Computed values

Compound	System	Functional	Remark	Binding energy offset of the titanium 2p3/2 photoemission peak from the substrate's own peak [eV]
pristine TiN (100) facet	surface Ti atom (bonded to 5 N, and to O of the adsorbate; 0.1 Å above the adsorbate-free surface's top heavy atom; one of 2 alike) beside the adsorbed product of the step MoO2Cl* → MoO2* + Cl* (earlier: MoO2Cl2 dissociates at its bond to Cl), adsorbed at a surface density of 0.86 × 10¹⁴ per cm²	RPBE ΔSCF on r²SCAN+rVV10 geometries	its lab check passed, but had no case like this; the product may have lower forms	0.40
TiSi2(001) (Strukturbericht C54, clean surface)	surface Ti atom (bonded to 8 Si, and to N of the adsorbate; level with the adsorbate-free surface's top heavy atom) beside intact adsorbed N2H4, adsorbed at a surface density of 0.64 × 10¹⁴ per cm²	RPBE ΔSCF on r²SCAN+rVV10 geometries	its lab check passed, but had no case like this; the thin slab distorts; the surface is metastable, as it has a lower form	0.58